Compound	System	Functional	Remark	IR intensity per cell with the field normal to the surface [km/mol]
H-passivated Si(100)-2×1 surface made up of H–Si–Si–H dimers	band of the skeletal bend at B bonded to two Cl and Si (mixed with the skeletal bend at Si bonded to B and three Si; motion of the slab's own bonds; one mode per cell) at the reacting site after the step Si-H* + BCl3 → Si-BCl2* + HCl, 1.2 nm² surface cell	DFT (PBEsol)	not checked against measurements; the product may have lower forms; less sure, as it couples to atoms that were held	0.0
hydroxylated α-cristobalite SiO₂(101) (single silanols, 4.9 OH/nm²)	band of the bend of OH bonded to Mo (one mode per cell) at the reacting site after the step O-MoCl4* + H2O + H2O → O-MoCl3(OH)* + HCl + H2O (earlier: MoCl5 binds at O-H and loses Cl as HCl), 1.6 nm² surface cell	rev-vdW-DF2	not checked against measurements; the product may have lower forms	28